{"compound": "IInS4Sb2", "space_group": "C2/m", "method": "r²SCAN+rVV10", "E above hull [meV/atom]": 35, "E_coh [eV atom⁻¹]": 3.21, "crystal density [g/cm3]": 5.00, "DFT+SOC formation energy [eV atom⁻¹]": -0.447}
{"compound": "Cl8Fe2Na", "space_group": "C2/m", "method": "r²SCAN+U+rVV10", "magnetic moment [μ_B/atom]": 0.00}